Simulation summary

When intermetallic Cr₈Co [I4/mmm] is calculated with DFT (PBEsol), the net magnetic moment μ is 0.25 μB per atom.
When Sb substituting for Se (site 4 of 4) in 4H-NbSe2 [P-6m2] (1 in 24) is calculated with BEEF-vdW, the substitution energy E_sub is 1.85 eV.
When the (0 1 0) face of calcium lanthanum hafnium oxide (CaLa₂HfO₆) [P2₁/c] (film 11.9 angstroms in thickness) is calculated with hybrid DFT (HSE06), the E_surf is 1.04 J/m².
We ran DFT (PBEsol) on CsKAgSb [Ama2] and found that its atomic volume is 37.1 Å³ per atom.
We ran DFT (PBEsol) on a neutral In vacancy (V_In) in intermetallic Sr₃PtIn₃Sn₂ [P31m] (cell size N_atoms = 27) and found that its density of states within about 0.4 eV of the Fermi energy is 0.499 states/eV per atom.
We ran hybrid DFT (HSE06) on the (11-20) face of hafnium rhodium sulfide (Hf₃RhS₆) [R-3] (film 12.1 angstroms in thickness) (remark: doubtful: it includes the strain energy of another functional's geometry) and found that its E_surf is 0.53 J/m².
We ran DFT (r2SCAN) on Al substituting for Co in VCo3 [Pm-3m] (1 in 24) and found that its substitution energy E_sub is -0.66 eV.
We ran PET-MAD-S 1.6 (machine-learned potential) on a neutral Mg vacancy (V_Mg) (next to 2 Bi, 4 Mg and 6 Sn) in intermetallic Mg₆Sn₅Bi [C2/m] (24-atom supercell, referenced to the pure elements) (remark: doubtful: it relaxed to a cell whose proportions differ from the given one's by over 8%) and found that its formation energy E_f is 0.38 eV.
We ran HSE12s on a 2D slab of hafnium molybdenum tin selenide (HfMoSn₂Se₈) [C2/m] (2 ML) (remark: not the ground state) and found that its net magnetic moment μ is 0.16 μB per atom.
When Ti substituting for Sc in Sc2CdSe4 [I41/amd] (1 in 8) is calculated with MS0 (remark: doubtful: it includes the strain energy of another functional's geometry), the substitution energy E_sub is 1.64 eV.
When neutral interstitial P (Pᵢ) in indium gallium aluminum phosphide (InGa₃Al₂P₆) [C2] (cell size N_atoms = 36) is calculated with DFT (r2SCAN), the total magnetic moment per cell is 1 Bohr magnetons and the largest single-site spin moment (m_max) is 0.192 Bohr magnetons.
We ran hybrid DFT (HSE06) on the (0 0 1) intermetallic Mg₄PdBi surface [C2/c] (film 10.5 angstroms in thickness) (remark: doubtful: it includes the strain energy of another functional's geometry) and found that its E_surf is 0.77 J/m².
We ran WC on lanthanum titanium aluminum sulfide (La₃TiAlS₇) [P6₃] and found that its density of states within about 0.4 eV of the Fermi energy is 0.289 states/eV per atom, its spin polarisation near the Fermi level is 60.02 % and its largest single-site spin moment (m_max) is 1.201 Bohr magnetons.
We ran DFT (PBEsol) on intermetallic Ir₄Rh [C2/m] and found that its density of states within about 0.4 eV of the Fermi energy is 0.994 states/eV per atom.
When a neutral Bi-on-Te antisite (site 1 of 2) in Sc8Bi3AsTe4 [R-3m] (32-atom cell) is calculated with r²SCAN+SOC, the density of states within about 0.4 eV of the Fermi energy is 0.522 states/eV per atom.
We ran hybrid DFT (HSE06) on the (1 1 0) intermetallic Sc₅CoGa₄ surface [P4/mmm] (film 4.5 angstroms in thickness) and found that its calculated E_g is 0.00 eV.